Simulation summary

| Formula | System | Theory | Remark | Energy above the polar Pca2_1 film [meV per formula unit] |
|---|---|---|---|---|
| Ga-doped monoclinic ZrO2 (P21/c) with Ga on 12.5% of cation sites and charge-compensating vacancies on 3.12% of O sites | clamped to the polar phase's (111) plane at 0% biaxial strain, in its own lowest orientation, one quasi-random Zr28Ga4O62 cell | r2SCAN+rVV10 | not checked against measurements; the polar phase is strongly distorted; the monoclinic phase is strongly distorted | 32.5 |
| monoclinic (P21/c) ZrO2 with La on 6.25% of the cation sites and compensating vacancies on 1.56% of the O sites | clamped to the polar phase's (001) plane at 0% biaxial strain, in its own lowest orientation, one quasi-random Zr30La2O63 cell | r2SCAN+rVV10 | not checked against measurements | -6.7 |
| Ca-doped monoclinic ZrO2 (P21/c) with Ca on 6.25% of cation sites and charge-compensating vacancies on 3.12% of O sites | clamped to the polar phase's (001) plane at 0% biaxial strain, in its own lowest orientation, one quasi-random Zr30Ca2O62 cell | r2SCAN+rVV10 | not checked against measurements; the polar phase is strongly distorted | -11.6 |
| indium-doped tetragonal ZrO2 (space group P42/nmc) with In on 6.25% of its cation sites and compensating vacancies on 1.56% of its O sites | clamped to the polar phase's (111) plane at 0% biaxial strain, in its own lowest orientation, one quasi-random Zr30In2O63 cell | DFT-PBEsol | the same calculation in r2SCAN+rVV10 missed its lab check | 14.2 |
| Sr-doped monoclinic Hf0.5Zr0.5O2 (P21/c) with Sr on 3.12% of cation sites and charge-compensating vacancies on 1.56% of O sites | clamped to the polar phase's (001) plane at -3% biaxial strain, in its own lowest orientation, one quasi-random Zr16Hf15SrO63 cell | DFT (LDA) | not checked against measurements | -16.6 |
| polar orthorhombic (Pca21) Hf0.5Zr0.5O2 | clamped to the polar phase's (101) plane at -2% biaxial strain, in its own lowest orientation, one quasi-random Hf16Zr16O64 cell | DFT (LDA) | not checked against measurements | 0.0 |
| polar orthorhombic (Pca21) Hf0.5Zr0.5O2 with Er on 6.25% of the cation sites and compensating vacancies on 1.56% of the O sites | clamped to the polar phase's (001) plane at +2% biaxial strain, in its own lowest orientation, one quasi-random Hf15Zr15Er2O63 cell | DFT-PBEsol | not checked against measurements | -13.6 |
| O-deficient orthorhombic Pca2_1 HfO2 with uncompensated vacancies on 3.12% of the O sites | clamped to the polar phase's (111) plane at +2% biaxial strain, in its own lowest orientation, Hf32O62 cell | r2SCAN+rVV10 | not checked against measurements | 0.0 |